Simulation summary

r²SCAN+rVV10 gives substitutional Al on a Si site at the tetragonal MoSi2(110)/bilayer-graphene coincidence interface (one solute atom per 0.71 nm², matched at 4:13 surface cells, rotated by 13.9°, graphene strained by 2.1% and 1.8%) (remark: not checked against measurements; an idealized interface, with no sites tried inside the graphene) an energy change on moving the solute from a substitutional site in bulk MoSi2 to the most stable segregation site of -0.28 eV.
rev-vdW-DF2 gives the band of the antisymmetric N-C stretch of CH3 bonded to N (mixed with the rock of CH3 bonded to N; the higher in wavenumber of 2 such; one mode per cell) at the reacting site after the step SiMe2(NMe2)2 → SiMe2(NMe2)* + NMe2* on m-HfO2(-111) surface without adsorbates (1.3 nm² cell) (remark: not checked against measurements; the product may have lower forms) a surface-normal component of the infrared intensity per cell of 0.2 km/mol.
RPBE on r²SCAN+rVV10 geometries gives a wurtzite Ga0.67Sc0.33N(0001) capacitor with B-terminated ZrB2(0001) electrodes under short-circuit boundary conditions (8 cation planes thick, ordered alloy with zigzag chains of the rarer cation, AlB2-type ZrB2 strained to fit the film, abrupt single-domain model) (remark: the same calculation in HSE06 missed its lab check) a Φn (P pointing away from the interface) of 1.17 eV, an electron barrier height for polarization directed toward the interface of 2.08 eV, a Φp (P pointing away from the interface) of 2.02 eV and a p-type Schottky barrier with polarisation pointing towards the interface of 1.11 eV.
harmonic transition-state theory on r²SCAN+rVV10//rev-vdW-DF2 gives CH3NC(CH2)NCH2* → CH3NC(CH2)N* + CH2* on the Al/Cu-terminated η2-CuAl(001) surface, indexed with b < c < a (remark: the same calculation in rev-vdW-DF2 missed its lab check on barriers) a log10 of the rate constant of the forward reaction in s⁻¹ at 200 °C of -2.1, a log10 of the rate constant of the forward reaction in s⁻¹ at 300 °C of 0.6, a log10 of the rate constant of the forward reaction in s⁻¹ at 400 °C of 2.6 and a log10 of the backward rate constant in site⁻¹ s⁻¹ at 300 °C and unit coverages of -6.7.
r²SCAN + transition-state theory gives O_i defect in amorphous In-Ga-Zn oxide, cation ratio In:Ga:Zn = 2:1:1 (mean over sites) (remark: a learned potential made the glass; not checked against measurements; it may sooner change its charge at most sites; a lower hop is often missed; leaves out hops that are too fast for the theory, which lowers the mean) a log10 of the excess O²⁻ hopping rate in s⁻¹ over the lowest barrier, charge state -2, at 400 °C of 5.9.
r²SCAN on r²SCAN+rVV10 geometries gives one Kr atom in amorphous MgAl2O4 (at one cell's bottleneck, in a ring of 5 Al and 5 O atoms, centred 1.59 Å from the nearest atom of the undisturbed glass, closest contact Kr to O 2.54 Å) (remark: not checked against measurements; a learned potential made the glass; bonds of the glass change; a lower path may be missing; the top is approximate, as no saddle converged) a bottleneck energy of the easiest permeation path through the glass, relative to the permeant in vacuum of 5.55 eV and an overall diffusion barrier along the optimal minimum-energy path (MEP) through the glass, referenced to the lowest-energy site of 4.02 eV.
r²SCAN ΔSCF on r²SCAN+rVV10 geometries gives a surface Ti atom (bonded to 5 O, and to F of the adsorbate; 0.4 Å below the adsorbate-free surface's top heavy atom; one of 2 alike) beside reacted XeF2 (split into Xe (with no bond to the surface) and 2 × F (on Ti)) on clean (101) face of TiO2 in the anatase structure (coverage 0.86 per nm²) (remark: its lab check passed, but had no case like this; its calibration, in a metal, may not carry over; other products may be lower; less sure, as electrons probably drifted into a level that the hole pulls down; less sure for a transition metal in a compound) a Ti 2p3/2 core-level binding energy (CLBE, from the surface's pre-adsorption vacuum level, aligned to one measured peak) of 463.51 eV.
HSE06 gives Fe incorporated on the Y sublattice in cubic Y2O3 (Ia-3) (in its lowest form at each charge) (remark: the supercell may bias an open shell's anisotropy; not checked against measurements) a lowest (most negative or least positive) strain derivative of the formation energy among defect orientations, (001) biaxial tension, charge state +1, Fermi level at the valence band maximum of 96 meV/%, a (dE_f/dε_∥)_max over orientations, (001) biaxial strain, tension positive, q = +1, EF = E_VBM of 165 meV/%, a strain derivative of the defect formation energy for uniaxial stress along [110] (tensile strain positive), charge state +1, EF at the VBM, minimum over defect orientations of 16 meV/% and a maximum strain derivative of the defect formation energy over orientations, uniaxial tension along [110], charge state +1, Fermi level at the VBM of 117 meV/%.
rev-vdW-DF2 predicts that CF3CHO on the (111) surface of iridium precovered with 2.9 iodine atoms per nm² (1.03 nm² cell) has a minimum adsorbate–surface O–Ir distance of 2.02 angstrom, a minimum adsorbate–surface C–Ir distance of 2.13 angstrom, an internal O-C bond length of the adsorbate of 1.39 angstrom, an internal C-H bond length of the adsorbate of 1.11 angstrom, a d_C–C of the adsorbed species of 1.53 angstrom and an internal C-F bond length of the adsorbate of 1.36 angstrom.
r²SCAN+rVV10 gives a short-circuited Cr(110)/Hf0.5Zr0.5O2(001)/Cr(110) capacitor with a polar Pca2_1 film (8 cation planes thick, ordered alloy, bcc Cr strained to fit the film, abrupt single-domain model, polarization counted from cubic fluorite) (remark: this method missed its lab check; the electrode is strained by up to 5.4%; includes any change in the interface's bonding) a change in electron Schottky barrier height on polarization reversal (P away from minus toward the electrode) of -0.30 eV and a screening length λ_eff of -0.023 angstrom.
HSE06 ΔSCF on r²SCAN+rVV10 geometries gives a surface O atom (bonded to 3 Zr, and to Si of the adsorbate; 0.4 Å below the adsorbate-free surface's top heavy atom) beside intact adsorbed Si(OEt)4 on bare, unpassivated (-111) surface of the monoclinic polymorph of ZrO2 (coverage 0.75 per nm²) (remark: its lab check passed, but had no case like this) an O 1s core-level binding energy (CLBE, from the surface's pre-adsorption vacuum level, aligned to one measured peak) of 535.95 eV and an O 1s BE shift from the substrate signal of 0.77 eV.
ωB97M-V/SMD//B3LYP-D4 predicts that the intermediate formed in water when H2O2 oxidises the Si-Si bond of SiH2(SiH3)-SiH3 (cluster model of Si) (1 further explicit water, etchant at 1 mol/L, multistep oxidation; at this point: with the bond whole) has a Wiberg bond index of the Si–Si bond to the leaving group of 0.98, a q_IAO(central Si) of 0.18 e and an IAO charge q(Si) of the leaving atom of 0.48 e.